{"formula": "tin(IV) oxide", "sg": "P3̄m1, #164", "case": "ultrathin sheet, layer number N = 1", "xc": "PBE+rVV10L", "remark": "doubtful: it includes the strain energy of another functional's geometry", "formation energy per atom [eV atom⁻¹]": -1.57}
{"formula": "VReS4", "case": "sheet", "xc": "GGA-PBE", "formation energy per atom [eV atom⁻¹]": -0.80}
{"formula": "Co₂RhIr", "sg": "Pmm2, #25", "xc": "PET-OMat-S (machine-learned potential)", "formation energy per atom [eV atom⁻¹]": 0.02}
{"formula": "L12 TiNi3", "sg": "Pm-3m", "xc": "LDA", "remark": "doubtful: it includes the strain energy of another functional's geometry", "formation energy per atom [eV atom⁻¹]": -0.50, "measured": "TiNi3 (DO24, P63/mmc): formation enthalpy = -140 kJ/mol"}
{"formula": "ZrPtSb₂Br₂", "sg": "Pm, #6", "case": "ultrathin sheet, layer number N = 1", "xc": "GGA-PBE", "remark": "doubtful: it includes the strain energy of another functional's geometry", "formation energy per atom [eV atom⁻¹]": -0.61}
{"formula": "Cd₄S₃Te", "sg": "R3̄m, #166", "xc": "GGA-PBEsol", "formation energy per atom [eV atom⁻¹]": -0.46}
{"formula": "Ge₂Si₃C₃Sn₂", "sg": "R3m, #160", "xc": "GGA-PBE", "formation energy per atom [eV atom⁻¹]": 0.56}
{"formula": "Ta₃NbC₄", "sg": "Pm3̄m, #221", "xc": "r²SCAN", "formation energy per atom [eV atom⁻¹]": -0.73}
{"formula": "TiTaO₄", "sg": "I4̄m2, #119", "xc": "MACE-MPA-0 (machine-learned potential)", "formation energy per atom [eV atom⁻¹]": -3.04}
{"formula": "CsRb₃Se₆", "sg": "Cm, #8", "xc": "GGA-PBE", "formation energy per atom [eV atom⁻¹]": -0.82}
{"formula": "RuNiCu2Al4", "sg": "Cmmm", "xc": "GGA-PBE", "formation energy per atom [eV atom⁻¹]": -0.46}
{"formula": "CuNiSeS", "sg": "P3m1, #156", "xc": "r²SCAN", "formation energy per atom [eV atom⁻¹]": -0.22}